tetragonal barium iron carbide (BaFe₂C₂) (I4/mmm, no. 139), under biaxial strain of +3% in the (001) plane, other dimensions fixed; r²SCAN; lowest optical phonon at the zone centre (negative if imaginary): 79.83 cm⁻¹
cubic cadmium oxide (CdO) (Fm-3m, no. 225), under biaxial strain of -2.25% in the (110) plane, other dimensions fixed; rev-vdW-DF2; lowest optical phonon at the zone centre (negative if imaginary): 280.0 cm⁻¹
trigonal sodium aluminum sulfide (NaAlS₂) (P-3m1, no. 164); PBEsol; lowest optical phonon at the zone centre (negative if imaginary): 134.3 cm⁻¹; mean electronic relative permittivity: 5.361; long-wavelength refractive index (mean over directions): 2.315; birefringence (extraordinary less ordinary index): -0.242
defect chalcopyrite MnGa₂Se₄, under biaxial strain of -3.6% in the (001) plane, other dimensions fixed; r²SCAN; lowest optical phonon at the zone centre (negative if imaginary): 74.86 cm⁻¹
tetragonal Ta₄AlW₅ intermetallic (P4/mmm, no. 123), (001) plane strained biaxially by -0.5%; PBEsol; lowest optical phonon at the zone centre (negative if imaginary): 47.72 cm⁻¹
cubic TiRh₃ intermetallic (Pm-3m, no. 221), +1.5% axial strain in the [111] direction; PBEsol; lowest optical phonon at the zone centre (negative if imaginary): 167.3 cm⁻¹
tetragonal YScCu₂O₂S₂ (P4mm, no. 99); r²SCAN; lowest optical phonon at the zone centre (negative if imaginary): 35.54 cm⁻¹; mean electronic relative permittivity: 7.067; long-wavelength refractive index (mean over directions): 2.658
EuAgSeF (P4/nmm), +3% uniaxial strain along [110]; HSE06; lowest optical phonon at the zone centre (negative if imaginary): 43.35 cm⁻¹
rhombohedral zinc chromium fluoride (ZnCrF₆) (R-3, no. 148), +2.4% [0001] uniaxial strain, lateral dimensions fixed; HSE06; lowest optical phonon at the zone centre (negative if imaginary): 84.44 cm⁻¹
orthorhombic WPd₂ intermetallic (Immm, no. 71), (001) plane strained biaxially by +1%; r²SCAN; lowest optical phonon at the zone centre (negative if imaginary): 110.0 cm⁻¹
orthorhombic VGa intermetallic (Cmcm, no. 63); PBEsol; lowest optical phonon at the zone centre (negative if imaginary): 36.87 cm⁻¹
orthorhombic CO₂ (Pnma, no. 62), at 1 GPa; HSE06+D3; lowest optical phonon at the zone centre (negative if imaginary): 29.17 cm⁻¹
MgPb3O4 (P-43m); PBEsol+D3; lowest optical phonon at the zone centre (negative if imaginary): -84.73 cm⁻¹
tetragonal K₄Sr₄AsPBi₂ (I4mm, no. 107); HSE06; lowest optical phonon at the zone centre (negative if imaginary): -27.80 cm⁻¹
trigonal In₆N₃PAs₂ (P31m, no. 157), at 4 GPa; PET-MAD-S 1.6 (machine-learned potential); lowest optical phonon at the zone centre (negative if imaginary): 62.09 cm⁻¹
BaSi2 (P4332), +1% uniaxial strain along [001]; PBEsol; lowest optical phonon at the zone centre (negative if imaginary): 54.54 cm⁻¹
monoclinic RhAl₃ intermetallic (C2/c, no. 15); HSE06; lowest optical phonon at the zone centre (negative if imaginary): 115.1 cm⁻¹
Pb3Sn3SeS5 (Cm), +1.5% biaxial strain in the (100) plane, other dimensions held; PBEsol; lowest optical phonon at the zone centre (negative if imaginary): 42.51 cm⁻¹
rhombohedral potassium copper phosphide (K₃Cu₃P₂) (R-3m, no. 166), at 2 GPa; PET-OMat-S+D3(BJ) (machine-learned potential); lowest optical phonon at the zone centre (negative if imaginary): 95.10 cm⁻¹
Zr2BTe (P63/mmc); PBEsol; lowest optical phonon at the zone centre (negative if imaginary): 91.86 cm⁻¹; resistivity from phonons at 300 K (in the basal plane): 35.76 μΩ cm; resistivity from phonons at 300 K (along c): 33.76 μΩ cm; electron-phonon coupling constant λ: 0.573; electrons' mean free path at 300 K: 4.697 nm
Ni5Al3 (Cmmm), +1% biaxial strain in the (100) plane; EAM (force field); lowest optical phonon at the zone centre (negative if imaginary): 94.79 cm⁻¹
orthorhombic Ga₂BiAsO₈ (Cmmm, no. 65); BEEF-vdW (remark: doubtful: differences from other cells or methods may come from unequal k-meshes, smearings or other settings); lowest optical phonon at the zone centre (negative if imaginary): 98.53 cm⁻¹
MgY2ZrN4 (I-42m); HSE06; lowest optical phonon at the zone centre (negative if imaginary): 177.7 cm⁻¹
tetragonal B₂AsN (P-4m2, no. 115), (001) plane strained biaxially by +0.5%; HSE06; lowest optical phonon at the zone centre (negative if imaginary): 332.6 cm⁻¹
orthorhombic Ga₂AlB₂N₅ (Imm2, no. 44); r²SCAN+rVV10; lowest optical phonon at the zone centre (negative if imaginary): 157.7 cm⁻¹
orthorhombic Li₄AuNI₂ (Immm, no. 71); r²SCAN; lowest optical phonon at the zone centre (negative if imaginary): -138.4 cm⁻¹
orthorhombic molybdenum titanium silicide (Mo₂TiSi₃) (Amm2, no. 38), -1.5% axial strain in the [010] direction; HSE06; lowest optical phonon at the zone centre (negative if imaginary): 120.5 cm⁻¹
cubic zinc lead oxide (Zn₂PbO₄) (Fd-3m, no. 227); PBEsol+U+SOC; lowest optical phonon at the zone centre (negative if imaginary): 98.21 cm⁻¹
tetragonal cadmium zinc selenide (CdZn₃Se₄) (P-4m2, no. 115), (110) plane strained biaxially by -1.5%; r²SCAN; lowest optical phonon at the zone centre (negative if imaginary): 43.70 cm⁻¹
AgGaSe2 (R-3m); r²SCAN; lowest optical phonon at the zone centre (negative if imaginary): 47.34 cm⁻¹
tetragonal Ba₂InO₃Br (P4/nmm, no. 129), (001) plane strained biaxially by -2%; r²SCAN+D3(BJ); lowest optical phonon at the zone centre (negative if imaginary): 39.54 cm⁻¹; mean electronic relative permittivity: 3.977; long-wavelength refractive index (mean over directions): 1.994; birefringence (extraordinary less ordinary index): -0.003
RbMgTlF4 (I4mm), +2.4% biaxial strain in the (001) plane, other dimensions held; r²SCAN; lowest optical phonon at the zone centre (negative if imaginary): 42.73 cm⁻¹; mean electronic relative permittivity: 2.549; long-wavelength refractive index (mean over directions): 1.597; birefringence (extraordinary less ordinary index): -0.050